Within RPBE//rev-vdW-DF2, OCHCHCO* → OCCHCO* + H* on Co(0001) (remark: not checked against measurements) is found to have a Δ_rE for separately adsorbed species of -0.27 eV.
One H2O molecule in amorphous organosilicate dielectric (SiCOH) averaging 0.33 methyl groups per silicon atom (simulated as Si₃₀C₁₀O₅₅H₃₀) (closest guest–host pair H···O at 1.80 Å, in one cell's bottleneck, bounded by a ring of 13 Si plus 13 O and centred 1.35 Å from the nearest atom of the glass without the guest) was studied in transition-state theory on r²SCAN+rVV10 (remark: not checked against measurements; the glass is a bond-switching model; may hold only below about 10^4 Pa; one of the path's saddles is unconfirmed, so the barrier may be too low; a lower path may be missing; uncertain by an order of magnitude or more; a real film may be far more permeable), where its base-10 logarithm of the gas permeability of that cell in mol/(m·s·Pa) at 25 °C in the dilute limit equals -15.6.